{"compound": "chalcopyrite silver aluminium sulfide", "system": "B substitutional on Al, 1 in every 10 substituted", "method": "HSE06", "a-axis lattice constant [Å]": 5.708, "lattice parameter c [Å]": 10.22, "mean dopant–neighbour distance over the 4 closest atoms [Å]": 1.954, "volumetric strain based on volume per atom [%]": -2.753}
{"compound": "Ti2Al2GeO9", "space_group": "#12", "system": "N substitutional on O (site 1 of 7), 1 in every 18 substituted", "method": "HSE06", "a-axis lattice constant [Å]": 14.96, "unit-cell parameter b [Å]": 5.666, "lattice parameter c [Å]": 7.233, "mean dopant–neighbour distance over the 3 closest atoms [Å]": 1.935, "volumetric strain based on volume per atom [%]": 0.316}
{"compound": "Al5In2P2As5", "space_group": "#160", "method": "r²SCAN", "a-axis lattice constant [Å]": 4.059, "lattice parameter c [Å]": 69.71}
{"compound": "Bi2Pt3Se2", "space_group": "#199", "system": "Br substitutional on Se, 1 in every 8 substituted", "method": "r²SCAN", "a-axis lattice constant [Å]": 8.628, "mean dopant–neighbour distance over the 3 closest atoms [Å]": 2.554, "volumetric strain based on volume per atom [%]": 0.715}
{"compound": "MnFeIrAl", "space_group": "R3m", "system": "Zn substituting for Ir, 1 in 8", "method": "PBEsol", "remark": "doubtful", "a-axis lattice constant [Å]": 4.113, "lattice parameter c [Å]": 10.08, "mean dopant–neighbour distance over the 8 closest atoms [Å]": 2.500, "volumetric strain based on volume per atom [%]": -0.246}
{"compound": "Ti3C", "space_group": "Immm", "method": "r²SCAN", "a-axis lattice constant [Å]": 3.082, "unit-cell parameter b [Å]": 4.172, "lattice parameter c [Å]": 9.083, "mass per unit volume [g/cm3]": 4.425, "mean nearest-neighbour (NN) spacing [Å]": 2.093, "minimum interatomic distance [Å]": 2.086}
{"compound": "PbMo15Nb8Ti8", "space_group": "#71", "method": "r²SCAN", "a-axis lattice constant [Å]": 8.994, "unit-cell parameter b [Å]": 9.132, "lattice parameter c [Å]": 12.82}
{"compound": "ordered LiBa0.5Ca0.5P", "space_group": "#164", "system": "Rb substitutional on Ba, 1 in every 4 substituted", "method": "r²SCAN", "a-axis lattice constant [Å]": 4.423, "mean dopant–neighbour distance over the 14 closest atoms [Å]": 3.592, "volumetric strain based on volume per atom [%]": 0.841}
{"compound": "CaSn2O4", "space_group": "Imma", "method": "HSE06", "a-axis lattice constant [Å]": 6.234, "unit-cell parameter b [Å]": 7.573, "lattice parameter c [Å]": 9.153}
{"compound": "Ga3BP4", "space_group": "#115", "system": "Cd substitutional on Ga (site 2 of 2), 1 in every 12 substituted", "method": "r²SCAN", "a-axis lattice constant [Å]": 3.661, "lattice parameter c [Å]": 10.82, "mean dopant–neighbour distance over the 4 closest atoms [Å]": 2.472, "volumetric strain based on volume per atom [%]": 1.128}
{"compound": "RuSc6P2", "space_group": "#157", "method": "r²SCAN", "a-axis lattice constant [Å]": 7.193, "lattice parameter c [Å]": 3.862}
{"compound": "ordered Si0.5Ge0.5", "space_group": "#186", "method": "r²SCAN", "a-axis lattice constant [Å]": 3.903, "lattice parameter c [Å]": 19.38}
{"compound": "Cu2YO4", "space_group": "#15", "system": "As substitutional on O, 1 in every 16 substituted", "method": "r²SCAN", "a-axis lattice constant [Å]": 8.108, "unit-cell parameter b [Å]": 9.699, "lattice parameter c [Å]": 5.822, "mean dopant–neighbour distance over the 2 closest atoms [Å]": 2.008, "volumetric strain based on volume per atom [%]": 6.995}
{"compound": "Ni3La4Sb8", "space_group": "#42", "system": "Cd substitutional on Sb (site 3 of 3), 1 in every 16 substituted", "method": "r²SCAN", "a-axis lattice constant [Å]": 8.851, "unit-cell parameter b [Å]": 8.879, "lattice parameter c [Å]": 19.99, "mean dopant–neighbour distance over the 3 closest atoms [Å]": 2.661, "volumetric strain based on volume per atom [%]": 0.394}
{"compound": "Cr3Si-type triniobium aluminide", "system": "Lu substitutional on Nb, doped with 8.33% lutetium", "method": "r²SCAN", "a-axis lattice constant [Å]": 5.236, "mean dopant–neighbour distance over the 14 closest atoms [Å]": 3.099, "volumetric strain based on volume per atom [%]": 2.998}
{"compound": "magnesium silicide (Mg2Si)", "space_group": "#225", "system": "Zr substitutional on Mg, doped with 2.5% zirconium", "method": "r²SCAN", "a-axis lattice constant [Å]": 6.340, "mean dopant–neighbour distance over the 4 closest atoms [Å]": 2.701, "volumetric strain based on volume per atom [%]": 0.078}
{"compound": "Zn11PdCa", "space_group": "#2", "system": "Ag substitutional on Zn (next to 1 Ca, 1 Pd and 12 Zn), 1 in every 22 substituted", "method": "r²SCAN", "a-axis lattice constant [Å]": 5.110, "unit-cell parameter b [Å]": 6.741, "lattice parameter c [Å]": 6.818, "mean dopant–neighbour distance over the 14 closest atoms [Å]": 2.908, "volumetric strain based on volume per atom [%]": 0.634}
{"compound": "Mn3N2", "space_group": "P4/mmm", "system": "Zn substituting for Mn (5-fold site), 1 in 24", "method": "r²SCAN", "a-axis lattice constant [Å]": 2.963, "lattice parameter c [Å]": 12.06, "mean dopant–neighbour distance over the 5 closest atoms [Å]": 2.197, "volumetric strain based on volume per atom [%]": 0.140}
{"compound": "ordered BaIn2.5Ga1.5", "space_group": "#115", "method": "r²SCAN", "a-axis lattice constant [Å]": 4.827, "lattice parameter c [Å]": 11.68}
{"compound": "PbZrSr2O6", "space_group": "#14", "method": "r²SCAN", "a-axis lattice constant [Å]": 5.828, "unit-cell parameter b [Å]": 5.910, "lattice parameter c [Å]": 10.12}
{"compound": "AgRbS3", "space_group": "#15", "method": "HSE06", "a-axis lattice constant [Å]": 6.333, "unit-cell parameter b [Å]": 12.82, "lattice parameter c [Å]": 7.591, "mass per unit volume [g/cm3]": 3.251, "mean nearest-neighbour (NN) spacing [Å]": 2.399, "β (conventional cell) [degrees]": 106.3}
{"compound": "hexagonal YH3O3", "space_group": "#176", "system": "Sr substitutional on Y, 1 in every 4 substituted", "method": "r²SCAN", "a-axis lattice constant [Å]": 6.349, "lattice parameter c [Å]": 3.588, "mean dopant–neighbour distance over the 15 closest atoms [Å]": 2.690, "volumetric strain based on volume per atom [%]": 4.293}
{"compound": "Sc2CaSiN4", "space_group": "#63", "method": "r²SCAN", "a-axis lattice constant [Å]": 3.125, "unit-cell parameter b [Å]": 11.00, "lattice parameter c [Å]": 11.00}
{"compound": "AcHO2", "space_group": "P21", "system": "La substituting for Ac, 1 in 8", "method": "HSE06", "a-axis lattice constant [Å]": 4.462, "unit-cell parameter b [Å]": 4.071, "lattice parameter c [Å]": 6.615, "mean dopant–neighbour distance over the 10 closest atoms [Å]": 2.693, "volumetric strain based on volume per atom [%]": -1.373}
{"compound": "TaLaCa2O6", "space_group": "#7", "system": "Lu substitutional on Ca (4-fold site), 1 in every 8 substituted", "method": "r²SCAN", "a-axis lattice constant [Å]": 5.653, "unit-cell parameter b [Å]": 5.892, "lattice parameter c [Å]": 9.897, "mean dopant–neighbour distance over the 4 closest atoms [Å]": 2.265, "volumetric strain based on volume per atom [%]": -0.569}
{"compound": "ordered Hf0.5Ti0.5Se2", "space_group": "#12", "method": "r²SCAN+D3(BJ)", "a-axis lattice constant [Å]": 13.75, "unit-cell parameter b [Å]": 3.651, "lattice parameter c [Å]": 6.322, "mass per unit volume [g/cm3]": 6.382, "mean nearest-neighbour (NN) spacing [Å]": 2.584, "β (conventional cell) [degrees]": 117.3}
{"compound": "Zn4STe3", "space_group": "R3m", "method": "r²SCAN", "a-axis lattice constant [Å]": 4.207, "lattice parameter c [Å]": 41.11}
{"compound": "CaCoO", "space_group": "P42/mmc", "method": "PBEsol", "a-axis lattice constant [Å]": 3.558, "lattice parameter c [Å]": 6.647, "mass per unit volume [g/cm3]": 4.540, "mean nearest-neighbour (NN) spacing [Å]": 1.997, "mean interatomic distance between cobalt and its 2 nearest neighbouring atoms [Å]": 1.779}
{"compound": "Hf4SeS", "space_group": "P-6m2", "system": "Zr substituting for Hf (3-fold site), 1 in 16", "method": "r²SCAN", "a-axis lattice constant [Å]": 3.413, "lattice parameter c [Å]": 12.00, "mean dopant–neighbour distance over the 3 closest atoms [Å]": 2.654, "volumetric strain based on volume per atom [%]": 0.329}
{"compound": "ZnIrYCa", "space_group": "#5", "method": "r²SCAN", "a-axis lattice constant [Å]": 4.027, "unit-cell parameter b [Å]": 11.16, "lattice parameter c [Å]": 4.078, "mass per unit volume [g/cm3]": 7.005, "mean nearest-neighbour (NN) spacing [Å]": 2.766, "mean interatomic distance between yttrium and its 7 nearest neighbouring atoms [Å]": 3.022}
{"compound": "CdI2-type tin diselenide", "system": "Be substitutional on Sn, 1 in every 9 substituted", "method": "r²SCAN+D3(BJ)", "a-axis lattice constant [Å]": 3.823, "lattice parameter c [Å]": 5.865, "mean dopant–neighbour distance over the 6 closest atoms [Å]": 2.543, "volumetric strain based on volume per atom [%]": -5.906}
{"compound": "BiSc8Sb5", "space_group": "#82", "system": "As substitutional on Sb (site 1 of 2), 1 in every 10 substituted", "method": "r²SCAN", "a-axis lattice constant [Å]": 8.678, "lattice parameter c [Å]": 8.714, "mean dopant–neighbour distance over the 8 closest atoms [Å]": 2.889, "volumetric strain based on volume per atom [%]": -1.386}